reconstructed clean C54-TiSi2(001) after adsorption of 0.6 F per nm², reaction 1/2 F2(g) → F(surface), 1.57 nm² supercell; RPBE//r2SCAN+rVV10 (remark: not checked against measurements; a rebuilt layer, which a real surface needn't reach); mean reaction energy (from zero up to this coverage) -3.94 eV
amorphous gallium zinc oxide with an atomic Ga:Zn ratio of 2:1, O atom (bonded to 2 Ga and 1 Zn at 1.84 to 1.99 Å) (the lower in coupling of 2 such), undefected host, quenched structure no. 4; r2SCAN (remark: such values missed their lab check; a learned potential made the glass); quadrupole coupling C_Q of ¹⁷O 4.19 MHz; field-gradient asymmetry η 0.67
amorphous Ga2O3, O atom (bonded to 3 Ga; 2.92 Å from the defect) at an O vacancy (charge 0; the missing O was bonded to 3 Ga; nearest metals Ga at 1.5 Å, Ga at 1.6 Å, Ga at 2.1 Å, Ga at 3.2 Å and Ga at 3.4 Å); LAK on r2SCAN geometries (remark: such values missed their lab check; a learned potential made the glass; the sign means little, as η is near 1); quadrupole coupling C_Q of ¹⁷O 3.44 MHz
low-density non-crystalline InGaZnO4 (mass density 5.53 g/cm³), Ga atom (bonded to 4 O; 2.93 Å from the defect) at an O vacancy with one H 2.2 Å away (charge -1; as H on metal; the missing O was bonded to 2 In and 1 Ga; the metals nearest to the vacant site are In at 1.4 Å, In at 1.9 Å, Ga at 2.9 Å, Zn at 3.0 Å and Ga at 3.1 Å); r2SCAN (remark: such values missed their lab check; a learned potential made the glass; it may ionize in a larger cell; metals trap two of the electrons, and in HSE06 such forms are almost never as stable as charge +1); quadrupole coupling C_Q of ⁷¹Ga 14.6 MHz; field-gradient asymmetry η 0.35